Simulation summary

crystal  symmetry  case  method  result
HfRh6Sn intermetallic  P4/mmm, #123  -  HSE06 hybrid DFT  density of states within about 0.2 eV of the Fermi level 0.392 states/eV per atom
LaNi4Si (lanthanum nickel silicide)  Cmmm, #65  on the lattice of LaNi4Co  r2SCAN meta-GGA  density of states within about 0.2 eV of the Fermi level 0.601 states/eV per atom
CaRuFeP2 (calcium ruthenium iron phosphide)  I-4m2, #119  -  WC  density of states within about 0.2 eV of the Fermi level 0.381 states/eV per atom
Hf2Nb2WC5 (hafnium niobium tungsten carbide)  R3m, #160  -  r2SCAN+SOC  density of states within about 0.2 eV of the Fermi level 0.257 states/eV per atom
Ti2V2Si2C  Cm, #8  at 12 GPa  MS1  density of states within about 0.2 eV of the Fermi level 0.577 states/eV per atom
CrRu2ZnN (chromium ruthenium zinc nitride)  P4/mmm, #123  -  PBEsol+SOC  density of states within about 0.2 eV of the Fermi level 0.626 states/eV per atom; largest spin moment on one atom 2.134 μB; largest orbital moment on one atom, in size 0.021 μB
Pt6GaSn intermetallic  Fm-3m, #225  at 6 GPa  OFR2  density of states within about 0.2 eV of the Fermi level 0.479 states/eV per atom
TiNb3CN3  P3m1, #156  +1.6% biaxial strain in the (0001) plane  HSE06 hybrid DFT  density of states within about 0.2 eV of the Fermi level 0.343 states/eV per atom
V5W2 intermetallic  R-3m, #166  -  optB88-vdW  density of states within about 0.2 eV of the Fermi level 1.264 states/eV per atom
Mg2PtPd3 intermetallic  Cmmm, #65  +2.25% biaxial strain in the (001) plane, other dimensions held  DFT-LDA  density of states within about 0.2 eV of the Fermi level 0.461 states/eV per atom
CdSnSSe  Pmm2, #25  at 2 GPa  optB86b-vdW  density of states within about 0.2 eV of the Fermi level 0.267 states/eV per atom
Cu7Au2 intermetallic  P-31m, #162  -  r2SCAN meta-GGA  density of states within about 0.2 eV of the Fermi level 0.264 states/eV per atom
PdPtCu2O4 (palladium platinum copper oxide)  P2/m, #10  -1% uniaxial strain along [001]  DFT (PBEsol)  density of states within about 0.2 eV of the Fermi level 0.737 states/eV per atom; uniaxial stress, positive in tension -2.995 GPa
PtCuO2 (platinum copper oxide)  R-3m, #166  -  TM  density of states within about 0.2 eV of the Fermi level 0.844 states/eV per atom
Zr2TaMn3 intermetallic  P4/mmm, #123  +1.6% uniaxial strain along [001]  DFT (PBEsol)  density of states within about 0.2 eV of the Fermi level 0.965 states/eV per atom; energy relative to the unstrained cell 1.705 meV/atom; uniaxial stress, positive in tension 4.078 GPa
Sn2InTe4 (tin indium telluride)  P2/m, #10  -  optB88-vdW  density of states within about 0.2 eV of the Fermi level 0.395 states/eV per atom